crystal  space group  method  remark  result
BaEuCl2F2  P4mm  r2SCAN  -  Eu magnetic moment 6.79 Bohr magnetons
Ca3Pd4P4  Immm  r2SCAN  -  mean Bader charge on calcium atoms 1.44 e; mean Bader charge on palladium atoms -0.42 e; mean Bader charge on phosphorus atoms -0.65 e
AgSnAsSe3  P2_1/m, #11  r2SCAN with spin–orbit coupling  -  VB spin splitting 0.00 meV; spin-splitting coefficient α_VB 0.00 eV Å; conduction-band spin splitting 0.00 meV; SOC-induced spin-splitting parameter α (conduction band) 0.00 eV Å
V4O5F7  P1, #1  r2SCAN+U  -  maximum spin moment within an atomic sphere 0.75 Bohr magnetons
Ba2GdO3Br  P4/nmm, #129  r2SCAN  -  E_f -3.10 eV/atom
Ta2WMn  Fm-3m, #225  r2SCAN  -  volume-specific absorption cross-section σ_abs/V of a small sphere in H₂O (400–700 nm) 8.9 μm²/μm³; volume-specific absorption cross-section σ_abs/V of a small sphere in H₂O (700–1350 nm) 4.8 μm²/μm³
BaAgSi2  Cmcm, #63  r2SCAN  -  DOS(E_F) 0.34 per eV per atom
Sc6RhTe2  P-62m, #189  r2SCAN  -  interband part of Im ε(ω) at a photon energy of 0.5 eV 59; interband part of Im ε(ω) at a photon energy of 0.75 eV 38; interband part of Im ε(ω) at a photon energy of 1 eV 30; interband part of Im ε(ω) at a photon energy of 1.25 eV 28; interband part of Im ε(ω) at a photon energy of 1.5 eV 22; interband part of Im ε(ω) at a photon energy of 2 eV 13
CaAgGe2O6  C2/c, #15  r2SCAN  -  valence-band separation E_v1 − E_v2 within the VBM spin channel 0.00 eV
SrLaAgS3  C2/m, #12  r2SCAN+rVV10  -  average QTAIM atomic volume of Ag 21.3 Å³; average QTAIM atomic volume of Sr 19.2 Å³; average QTAIM atomic volume of La 20.5 Å³; average QTAIM atomic volume of S 29.2 Å³
KCeTe2  R-3m, #166  r2SCAN+rVV10  -  magnitude of the spin contribution to the cerium magnetic moment in the presence of SOC 1.03 Bohr magnetons
Gd2LuSbO7  Imma  r2SCAN  -  E_f -3.16 eV/atom
Mg4PdSn2  Cmmm, #65  r2SCAN  -  average QTAIM atomic volume of Mg 7.4 Å³; average QTAIM atomic volume of Pd 38.4 Å³; average QTAIM atomic volume of Sn 41.9 Å³
Y3Ag4Ga2  C2/m  r2SCAN  -  spectral extent of optical hyperbolicity 0.00 eV; ⟨ε_2^inter⟩ (800–2500 nm) 40
Sc3Ni2Cu  P4/mmm, #123  r2SCAN  metallic, and in good metals electrons carry most of the heat  electronic contribution to the thermal conductivity at 300 K (Wiedemann–Franz law) 55 W m⁻¹ K⁻¹; Pugh's ratio B/G 2.46; longitudinal elastic wave velocity (v_l) 5.56 km/s; transverse speed of sound 2.85 km/s; Debye-averaged speed of sound 3.20 km/s; Debye characteristic temperature 378 K; amorphous limit of the lattice thermal conductivity 0.99 W m⁻¹ K⁻¹
elpasolite K2NaAlH6  -  r2SCAN shifted to the HSE06 gap  -  optical absorption edge at 10 μm⁻¹ (direct transitions only) 6.09 eV; 589 nm absorption coefficient due to k-conserving transitions 0.00 per μm; limiting efficiency of a 0.5-micrometre-thick solar cell based on the direct absorption spectrum 0.0 %